{"formula": "W/o-Hf0.5Zr0.5O2/W stack in short circuit ((001)-oriented Pca2_1 film, (110)-oriented metal)", "case": "8 cation layers, chemically ordered alloy, body-centered cubic W strained into lattice match with the film, sharp-interface monodomain model, P relative to Fm-3m fluorite, top-interface F excess of 1/2 per terminating cation, polarized from bottom to top", "xc": "LDA on r2SCAN+rVV10 geometries", "remark": "the same calculation in HSE06 missed its lab check", "electron barrier height for polarization directed toward the interface [eV]": 1.81}
{"formula": "CaF2", "sg": "Fm-3m", "case": "Na on the Ca site, N↑ − N↓ equivalent to 2 μB at q = +1 and 1 μB at q = 0", "xc": "r2SCAN", "remark": "one charge would lose its carrier to a band; from an extrapolated curve; such barriers missed their lab check, and real ones can be far lower", "classical hole-capture energy barrier from the crossing of the configuration-coordinate curves, initial charge 0 [eV]": 0.58, "activation barrier for capture of a hole at charge 0, Marcus model [eV]": 0.59}
{"formula": "the reaction CH3CH2I* → CH2CH2I* + H* on Rh(111) precovered with 3.0 PF3 per nm²", "case": "1.01 nm² cell", "xc": "harmonic transition-state theory on optB88-vdW//rev-vdW-DF2", "remark": "the same calculation in rev-vdW-DF2 missed its lab check on clean surfaces' barriers; further bonds break past the saddle", "base-10 logarithm of the forward reaction rate constant in s⁻¹ at 200 °C": 3.0, "base-10 logarithm of the forward reaction rate constant in s⁻¹ at 300 °C": 4.6, "base-10 logarithm of the forward reaction rate constant in s⁻¹ at 400 °C": 5.8}
{"formula": "gas-phase dissociative ionization e⁻ + Fe(iPr-amd)2 → Fe(iPr-amd) + iPr-amd⁺ (rearranged) + 2 e⁻", "case": "iPr-amd: N,N'-diisopropylacetamidinato", "xc": "B2GP-PLYP-D3(BJ)//ωB97X-D3(BJ)", "remark": "not checked against measurements; a ground state's spin is unsure", "reaction threshold energy from thermochemistry at 0 K [eV]": 9.82}
{"formula": "θ-Al2O3", "case": "Hf on the Al site, aluminum site having 6 oxygen neighbours, mean distance 1.93 Å, excess of spin-up over spin-down worth 1 μB at charge 0 and 0 μB at charge -1", "xc": "r2SCAN + one-dimensional multiphonon theory with HSE06 coupling", "remark": "such values missed their lab check badly, and real capture can be far faster", "electron capture cross section by direct multiphonon emission at room temperature for the defect in charge state 0 [cm²]": 2.8e-16}
{"formula": "p(2×2)-reconstructed Si(100) (initially bare, buckled dimers) after an uptake of 10.2 Cl atoms nm⁻²", "case": "one impact of a neutral 5 eV H atom, normal incidence, aimed 0.1 Å from the highest Si atom, on a line passing 1.85 Å from an Cl 1.0 Å above the top and 0.10 Å from an Si at the top, slab at 0 K, depths below the host's highest atom, negative above it", "xc": "r2SCAN molecular dynamics", "remark": "one trajectory, not a mean", "potential energy gain after 0.3 fs [eV]": -0.03, "potential energy gain after 2.3 fs [eV]": 0.04, "potential energy gain after 4.4 fs [eV]": 0.35, "potential energy gain after 6.6 fs [eV]": 1.05, "potential energy gain after 8.9 fs [eV]": 4.74, "potential energy gain after 10.6 fs [eV]": 1.95}
{"formula": "α-quartz SiO2", "sg": "P3221", "case": "Al on the Si site complexed with the Li interstitial, energetically preferred configuration in each charge state", "xc": "HSEsol", "remark": "the supercell may bias an open shell's anisotropy; not checked against measurements", "biaxial strain coefficient of the formation energy ((001) plane, tensile strain positive) in charge state +1, Fermi energy at the valence-band maximum [meV/%]": -66, "lowest slope of formation energy vs. tensile strain among defect orientations, uniaxial stress along [100], charge +1, Fermi level at the valence band maximum [meV/%]": -42, "max ∂E_form/∂ε for [100] uniaxial stress, tension positive, maximum taken over orientations, charge state q = +1, εF = VBM [meV/%]": -7}
{"formula": "a-InGaZnO4 terminated by OH at an areal density of 6.9 nm⁻²", "case": "band of the bend of OH bonded to Ga and Hf (the higher in wavenumber of 2 such; one mode per cell) at the reacting site after the step O-H* + HfCl4 → O-HfCl3* + HCl, cell area 1.2 nm²", "xc": "rev-vdW-DF2", "remark": "such values missed their lab check in r2SCAN+rVV10; one small patch, and a learned potential made the glass; the product may have lower forms", "wave number (harmonic) [1/cm]": 865}
{"formula": "freestanding (101)-oriented tetragonal ZrO2 (P42/nmc) thin film with a thickness of 6 cation layers", "case": "indexed to lattice parameters 3.6, 3.6 and 5.2 Å, clean slab, each 45 Å² surface cell containing 1 O vacancy and 1 Ca on outermost-layer Zr sites", "xc": "r2SCAN+rVV10", "remark": "this method missed its lab check; the doped film is only metastable with the dopants in the middle; includes a rearrangement of a face with the dopants in the middle", "Ca segregation energy from the middle of the slab, negative values favourable [eV per Ca]": -1.540}
{"formula": "amorphous indium gallium oxide (In:Ga = 2:1 in atomic ratio) with interstitial oxygen", "case": "site whose relaxed q = 0 state is a peroxy group, bonds in Å: first O to Ga 1.92 and In 2.18, second O to In 2.15 and 2.26", "xc": "HSE06 (relaxed in HSE06)", "remark": "a learned potential made the glass; not checked against measurements, and a related check on crystals missed; the RPA puts such levels lower in energy; one site in one model", "(0/2-) level's depth below the conduction band minimum [eV]": 0.82}
{"formula": "diffusion of the pair of substitutional P and a vacancy on Si sites in bulk tetragonal WSi2", "xc": "PBEsol", "remark": "the same calculation in r2SCAN missed its lab check", "migration energy barrier [eV]": 0.96}
{"formula": "HfSiO4", "sg": "I41/amd", "case": "Gd on Si's site", "xc": "DD-RSH-CAM", "remark": "a charge may not be stable; this method missed its lab check on levels", "zero-phonon transition energy for electron capture by the q = 0 defect [eV]": 5.90, "relaxation energy E_rel (electron capture, initial charge 0) [eV]": 1.81, "average phonon energy for electron capture in charge state 0 [meV]": 92, "HR factor S, lower limit (e⁻ capture, charge state 0)": 19.7, "classical energy barrier to non-radiative electron capture by the defect in charge state 0 [eV]": 2.32, "vertical emission energy for radiative electron capture by the 0 state [eV]": 4.09}
{"formula": "2H-MoS2", "case": "C on the S site complexed with W on the Mo site, 2H polytype, at the measured lattice, charge -1, Cs symmetry, local vibrational mode: the highest of 3, mainly a stretch of W-C", "xc": "r2SCAN", "Δω_harm (¹²C→¹³C at defect C) [1/cm]": -23.2}
{"formula": "amorphous Ga-Zn mixed oxide with a molar Ga-to-Zn ratio of 1:2", "case": "Zn atom (bonded to 3 O; to 4 O without the defect; 2.40 Å from the defect) at an O vacancy with one H 3.8 Å away (charge -1; as H on metal; the missing O was bonded to 2 Ga and 1 Zn; the metals nearest to the vacant site are Zn at 1.7 Å, Ga at 1.8 Å, Zn at 2.1 Å, Zn at 2.4 Å and Zn at 2.8 Å)", "xc": "HSE06 on r2SCAN geometries", "remark": "such values missed their lab check; a learned potential made the glass; metals trap two of the electrons, and in HSE06 such forms are almost never as stable as charge +1", "C_Q(⁶⁷Zn) [MHz]": 47.3}
{"formula": "[Hf(C2O4)3(H2O)2]2− in water", "case": "square antiprismatic, singlet, ligand bound by 6 carboxyl O; ligand, in any protonation state: oxalate", "xc": "ωB97M-V/SMD//B3LYP-D4 with no outer waters", "Hf charge in Knizia's intrinsic atomic orbital scheme [e]": 1.75, "mean intrinsic atomic orbital charge per oxalate ligand [e]": -1.38, "average H2O ligand charge (IAO) [e]": 0.20, "maximum hydrogen IAO charge [e]": 0.440}
{"formula": "beta-Ga2O3", "sg": "C2/m", "case": "Na on the Ga site, octahedral Ga site, neutral charge state, defect concentration 1 × 10²⁰ cm⁻³", "xc": "r2SCAN + T-matrix and Boltzmann transport", "remark": "this method missed its lab check; the longest shear waves are probably too slow; rough, as an atom is too loosely held to be harmonic", "average rate of phonon scattering by defects at 1 THz [ns⁻¹]": 230}